r²SCAN gives Ti3GeC2 MAX phase a C 2p orbital occupancy per atom of 3.4 and a centre of gravity of the occupied C 2p states with respect to the Fermi energy of -3.56 eV.
r2SCAN shifted to the HSE06 gap gives BaPbCu2F8 (space group I422) a lowest photon energy with direct absorption coefficient α_dir ≥ 1 μm⁻¹ of 4.86 eV, a calculated absorption onset energy minus bandgap of 0.05 eV, a lowest photon energy with direct absorption coefficient α_dir ≥ 10 μm⁻¹ of 4.88 eV, a linear absorption coefficient (direct transitions, 589 nm) of 0.00 per μm and an ideal solar conversion efficiency of a 0.5 micron thick PV cell without phonon-assisted absorption of 0.0 %.
r²SCAN gives monoclinic Ba8RhAu2Sn (space group P2/m, No. 10) an average Bader volume of Ba of 44.3 Å^3, an average Bader volume of Rh of 46.4 Å^3, an average Bader volume of Au of 57.5 Å^3 and an average Bader volume of Sn of 75.3 Å^3.
r²SCAN predicts that cubic NaBa2TcH6 (space group Fm-3m, No. 225) has a stiffness coefficient c11 of 102 GPa, a stiffness coefficient c12 of 28.3 GPa and a stiffness coefficient c44 of 28.4 GPa.
r²SCAN gives tetragonal SrNiPN (space group P4/nmm, No. 129) a main component Vzz of the EFG tensor at Sr of 2.06 ×10²¹ V/m², a (Vxx − Vyy)/Vzz at the Sr site of 0.00, a Sr quadrupolar coupling constant CQ (absolute value) of 15.2 MHz, a highest Sr NQR frequency of 2.54 MHz, a main component Vzz of the EFG tensor at Ni of -1.06 ×10²¹ V/m² and a (Vxx − Vyy)/Vzz at the Ni site of 0.00.
r²SCAN predicts that rhombohedral CaMg2Pd2Sn2 (space group R-3m, No. 166) has a Pd 4d orbital occupancy per atom of 9.5, a centre of gravity of the occupied Pd 4d states with respect to the Fermi energy of -3.01 eV, a Sn 5s orbital occupancy per atom of 1.6, a centre of gravity of the occupied Sn 5s states with respect to the Fermi energy of -7.33 eV, a Sn 5p orbital occupancy per atom of 3.6 and a centre of gravity of the occupied Sn 5p states with respect to the Fermi energy of -2.29 eV.
r2SCAN+rVV10 gives orthorhombic CsRb2InBi2 (space group Ibam, No. 72) a Rb quadrupolar coupling constant CQ (absolute value) of 16.1 MHz, a highest Rb NQR frequency of 8.37 MHz, a main component Vzz of the EFG tensor at In of -0.72 ×10²¹ V/m², a (Vxx − Vyy)/Vzz at the In site of 0.04, an In quadrupolar coupling constant CQ (absolute value) of 13.5 MHz and a highest In NQR frequency of 2.25 MHz.
r²SCAN predicts that monoclinic Y2HfZrAs4 (space group P2/m, No. 10) has a plasma energy ħω_p of 4.58 eV, a square root of the mean-square Fermi velocity of 6.53 ×10⁵ m/s, a ρλ of 16.3 ×10⁻¹⁶ Ω m², a smallest principal plasma frequency of 4.38 eV, a largest intraband plasma frequency of 4.73 eV and a ρλ along the most favorable axis of 15.4 ×10⁻¹⁶ Ω m².
r2SCAN+U predicts that orthorhombic Rb2MoF7 (space group Pmn2_1, No. 31) has a Rb 4p orbital occupancy per atom of 6.0, an occupied Rb 4p band centre relative to the VBM of -8.79 eV, a Mo 4d orbital occupancy per atom of 3.1, an occupied Mo 4d band centre relative to the VBM of -5.28 eV, a F 2p orbital occupancy per atom of 5.6 and an occupied F 2p band centre relative to the VBM of -3.93 eV.
r2SCAN+rVV10 gives orthorhombic BaPd3Bi (space group Imma, No. 74) an ε2^inter(0.5 eV) of 38, an ε2^inter(0.75 eV) of 22, an ε2^inter(1 eV) of 24, an ε2^inter(1.25 eV) of 22, an ε2^inter(1.5 eV) of 19 and an ε2^inter(2 eV) of 15.
r²SCAN predicts that monoclinic Co3Ni2Ir2 (space group C2/m, No. 12) has a density of electronic states at εF of 0.74 per eV per atom.
r2SCAN+rVV10 predicts that hexagonal BiNb3Te3 (space group P6_3/m, No. 176) has a CIELAB lightness of 70, an a* value of 1, a yellowness (b*) of 2 and a C* of 2.